Task: estimate the rev-vdW-DF2 on r2SCAN+rVV10 geometries result for single Ni atom on suspended pristine single-layer h-BN, 2% biaxial tension applied (remark: not checked against measurements).
Answer: barrier to pass through the sheet from where it lands 4.99 eV

Task: estimate the RPBE on r2SCAN+rVV10 geometries result for one In atom on free-standing monolayer 1H-MoSe2 with one Se vacancy in the upper face (remark: not checked against measurements).
Answer: barrier to pass through the sheet from where it lands (from above) 5.67 eV and barrier to pass through the sheet from where it lands (from below) 5.11 eV

Task: estimate the RPBE on r2SCAN+rVV10 geometries result for single Mg atom on freestanding pristine monolayer MoSe2 in the 1H phase (remark: not checked against measurements; the saddle is unconfirmed; assumes that the spin changes freely).
Answer: barrier to pass through the sheet from where it lands 3.70 eV

Q: What does RPBE on rev-vdW-DF2 geometries give for single Pt atom on suspended single-layer 1H-NbS2 with one V_S in the top face (remark: not checked against measurements; from below, a trap on the path costs more to leave)?
A: The barrier to pass through the sheet from where it lands (from above) is 2.16 eV and the barrier to pass through the sheet from where it lands (from below) is 0.93 eV.

Q: What does rev-vdW-DF2 on r2SCAN+rVV10 geometries give for Mn on free-standing pristine graphene under +4% biaxial strain (tensile) (remark: not checked against measurements; assumes that the spin changes freely)?
A: The barrier to pass through the sheet from where it lands is 5.13 eV.

Task: estimate the r2SCAN+rVV10 result for single Pd adatom on a free-standing pristine GaS monolayer (remark: not checked against measurements; a trap on the path costs more to leave).
Answer: barrier to pass through the sheet from where it lands 0.42 eV

Task: estimate the RPBE on r2SCAN+rVV10 geometries result for one Ti atom on a free-standing 1H-WS2 sheet missing one complete WS_6 trigonal prism (remark: not checked against measurements; the empty opening is metastable; leaving the opening costs more).
Answer: barrier to pass through the sheet from where it lands 0.18 eV

Task: estimate the RPBE on r2SCAN+rVV10 geometries result for W single atom + 2 V_S2 (adjacent columns) in free-standing 1H-MoS2 monolayer (remark: not checked against measurements; leaving the opening costs more).
Answer: barrier to pass through the sheet from where it lands 1.87 eV and barrier to pass through the sheet from its deepest site 2.21 eV

Task: estimate the rev-vdW-DF2 on r2SCAN+rVV10 geometries result for one Sn atom on defect-free freestanding single-layer 1T-PtS2 (remark: not checked against measurements; a trap on the path costs more to leave).
Answer: barrier to pass through the sheet from where it lands 2.58 eV

Task: estimate the HSE06+rVV10 on r2SCAN+rVV10 geometries result for one Pd atom on free-standing monolayer 1H-MoS2 with Re in place of one Mo (remark: not checked against measurements).
Answer: barrier to pass through the sheet from where it lands 4.51 eV

Task: estimate the HSE06+rVV10 on r2SCAN+rVV10 geometries result for one Pd atom on free-standing monolayer InSe with one Se vacancy in the upper face (remark: not checked against measurements; a trap on the path costs more to leave; from below, a trap on the path costs more to leave).
Answer: barrier to pass through the sheet from where it lands (from above) 1.46 eV and barrier to pass through the sheet from where it lands (from below) 0.14 eV

Task: estimate the HSE06+rVV10 on r2SCAN+rVV10 geometries result for Na single atom + 2 V_Se2 (adjacent columns) in free-standing 1H-MoSe2 monolayer (remark: not checked against measurements).
Answer: barrier to pass through the sheet from where it lands 1.59 eV

Task: estimate the RPBE on r2SCAN+rVV10 geometries result for Ca adatom on a free-standing 1H-MoS2 monolayer with a V_S2 column vacancy (top and bottom S of the same column missing) (remark: not checked against measurements).
Answer: barrier to pass through the sheet from where it lands 6.21 eV

Task: estimate the HSE06+rVV10 on r2SCAN+rVV10 geometries result for one Sb atom on a free-standing octahedral (1T) TiS2 monolayer missing one S atom from the upper face and a nearest S atom from the lower face (remark: not checked against measurements; the empty opening is metastable).
Answer: barrier to pass through the sheet from where it lands 1.09 eV

Q: What does RPBE on r2SCAN+rVV10 geometries give for single Al atom on freestanding pristine monolayer MoSe2 in the 1H phase (remark: not checked against measurements)?
A: The barrier to pass through the sheet from where it lands is 2.20 eV.

Q: What does HSE06+rVV10 on r2SCAN+rVV10 geometries give for Cd adatom on free-standing graphene with a tetravacancy (one C and its three nearest neighbours removed) (remark: not checked against measurements; the saddle is unconfirmed)?
A: The barrier to pass through the sheet from where it lands is 1.33 eV.

Q: What does RPBE on r2SCAN+rVV10 geometries give for single Cd atom on freestanding pristine monolayer WSe2 in the 1H phase (remark: not checked against measurements)?
A: The barrier to pass through the sheet from where it lands is 6.97 eV.

Task: estimate the r2SCAN+rVV10 result for Pt single atom on free-standing graphene with a V_C defect whose 3 nearest-neighbour atoms are substituted by N (remark: not checked against measurements; assumes that the spin changes freely).
Answer: barrier to pass through the sheet from where it lands 2.38 eV

Q: What does r2SCAN+rVV10 give for one Bi atom on free-standing monolayer 1T-ZrS2 with two S vacancies, one in each face and as close as they can be (remark: not checked against measurements; may not be converged; the empty opening is metastable; leaving the opening costs more)?
A: The barrier to pass through the sheet from where it lands is 2.00 eV.

Task: estimate the r2SCAN+rVV10 result for one Ca atom on free-standing graphene with a trivacancy (remark: not checked against measurements; leaving the opening costs more).
Answer: barrier to pass through the sheet from where it lands 1.86 eV

Task: estimate the rev-vdW-DF2 on r2SCAN+rVV10 geometries result for one Re atom on free-standing monolayer h-BN with a single B vacancy whose 3 rim atoms are replaced by O (remark: not checked against measurements; the top is a crossing of two electronic states; a trap on the path costs more to leave; assumes that the spin changes freely).
Answer: barrier to pass through the sheet from where it lands 1.49 eV

Task: estimate the r2SCAN+rVV10 on rev-vdW-DF2 geometries result for single Li atom on free-standing monolayer 1H-TaS2 with one S of the top layer substituted by O (remark: not checked against measurements; noisy, as this method makes the sheet falsely magnetic).
Answer: barrier to pass through the sheet from where it lands (from above) 4.23 eV and barrier to pass through the sheet from where it lands (from below) 4.07 eV

Task: estimate the RPBE on r2SCAN+rVV10 geometries result for one Mo atom on free-standing pristine graphene (remark: not checked against measurements; assumes that the spin changes freely).
Answer: barrier to pass through the sheet from where it lands 6.62 eV

Task: estimate the rev-vdW-DF2 on r2SCAN+rVV10 geometries result for one Sn atom on defect-free freestanding single-layer 1T-TiS2 (remark: not checked against measurements).
Answer: barrier to pass through the sheet from where it lands 4.25 eV

Task: estimate the rev-vdW-DF2 on r2SCAN+rVV10 geometries result for one Mo atom on a free-standing octahedral (1T) HfS2 monolayer missing one S atom from its upper face (remark: not checked against measurements; assumes that the spin changes freely).
Answer: barrier to pass through the sheet from where it lands (from above) 2.15 eV and barrier to pass through the sheet from where it lands (from below) 2.41 eV

Q: What does r2SCAN+rVV10 give for W adatom on freestanding h-BN monolayer with a one-ring, six-atom pore, 6 rim atoms each bonded to one H (remark: not checked against measurements; the top is a crossing of two electronic states; a trap on the path costs more to leave; assumes that the spin changes freely)?
A: The barrier to pass through the sheet from where it lands is 0.28 eV.

Task: estimate the HSE06+rVV10 on r2SCAN+rVV10 geometries result for an isolated Al atom on suspended defect-free single-layer 2H-MoS2, strained 6% biaxially in tension (remark: not checked against measurements).
Answer: barrier to pass through the sheet from where it lands 0.86 eV

Q: What does rev-vdW-DF2 on r2SCAN+rVV10 geometries give for one Cr atom on free-standing monolayer GaS with one S vacancy in the upper face (remark: not checked against measurements; a trap on the path costs more to leave; from below, a trap on the path costs more to leave)?
A: The barrier to pass through the sheet from where it lands (from above) is 1.96 eV and the barrier to pass through the sheet from where it lands (from below) is 1.20 eV.

Q: What does r2SCAN+rVV10 on rev-vdW-DF2 geometries give for single Cd atom on freestanding pristine monolayer TaS2 in the 1H phase (remark: not checked against measurements; noisy, as this method makes the sheet falsely magnetic)?
A: The barrier to pass through the sheet from where it lands is 4.41 eV.

Task: estimate the rev-vdW-DF2 on r2SCAN+rVV10 geometries result for one Ga atom on a free-standing octahedral (1T) HfS2 monolayer missing one S atom from its upper face (remark: not checked against measurements).
Answer: barrier to pass through the sheet from where it lands (from above) 2.68 eV and barrier to pass through the sheet from where it lands (from below) 2.44 eV

Q: What does rev-vdW-DF2 on r2SCAN+rVV10 geometries give for Rh adatom on a free-standing 1H-MoTe2 monolayer with a V_Te2 column vacancy (top and bottom Te of the same column missing) (remark: not checked against measurements; a trap on the path costs more to leave; leaving the opening costs more)?
A: The barrier to pass through the sheet from where it lands is 0.19 eV.

Task: estimate the rev-vdW-DF2 on r2SCAN+rVV10 geometries result for one Pt atom on a free-standing octahedral (1T) PtSe2 monolayer missing one Se atom from its upper face (remark: not checked against measurements).
Answer: barrier to pass through the sheet from where it lands (from above) 2.84 eV and barrier to pass through the sheet from where it lands (from below) 0.83 eV